First-principles data

| Crystal | Symmetry | System | Functional | Remark | Result |
|---|---|---|---|---|---|
| ZnPtHfMg | F-43m, No. 216 | - | r2SCAN | - | average volume per atom 17 Å3/atom |
| Nb3PtS8 | P-3m1 | - | r2SCAN+D3(BJ) | - | average volume per atom 19 Å3/atom |
| Ni3Sb4 | C2/m, No. 12 | - | MACE-MPA-0 (machine-learned potential) | without LO-TO splitting | highest optical phonon frequency at Γ 188 cm⁻¹ |
| Mn2Pd4InBi | R-3m | - | MACE-MPA-0 (machine-learned potential) | - | average volume per atom 17 Å3/atom |
| Rh2B | Pnnm, No. 58 | pressurized to 4 GPa | PBEsol | - | average volume per atom 12 Å3/atom |
| SiHI3 | P6_3, No. 173 | pressurized to 2 GPa | DD-r2SCANH+SOC | - | calculated Eg (direct) 4.869 eV |
| GaZnCu2Te4 | Ama2, No. 40 | - | PBEsol | - | compression modulus 57 GPa |
| Pt5Li4 | I4/mmm | - | GAM | - | formation energy -0.2 eV atom⁻¹ |